Simulation summary

TiTa4Nb3 (No. 47) was studied in r²SCAN, where its single-crystal elastic constant C44 equals 48.8 GPa, its single-crystal elastic constant C55 equals 46.8 GPa and its single-crystal elastic constant C66 equals 44.1 GPa.
Within r²SCAN, WRuB (No. 12) is found to have a single-crystal elastic constant C44 of 163 GPa, a single-crystal elastic constant C55 of 152 GPa, a single-crystal elastic constant C66 of 210 GPa, a single-crystal elastic constant C15 of 27.8 GPa, a single-crystal elastic constant C25 of 18.9 GPa and a single-crystal elastic constant C35 of -62.6 GPa.